| Compound | Symmetry | Case | Method | Remark | Typical spacing from one boron atom to the closest other boron atom [angstrom] | Typical distance d(B–Co) to the closest Co atom [angstrom] | Typical spacing from one cobalt atom to the closest other cobalt atom [angstrom] |
|---|---|---|---|---|---|---|---|
| Co | #194 | randomly located boron interstitial defects (B_i), 12.0 defects per 100 lattice sites, initialized ferromagnetically | PBEsol | from only two cells; many defects may have changed form on relaxing; a cell changed shape, which a film might not allow | 2.54 | 1.92 | 2.34 |